- Co2MgNb, (110) slab, ca. 11 Å thick, outermost magnesium exchanged for indium: GGA-PBEsol D(E) averaged from about 0.2 eV below to about 0.2 eV above EF 0.859 states/eV per atom, spin polarisation near the Fermi level 3.49 %, maximum site-projected spin moment 0.107 μB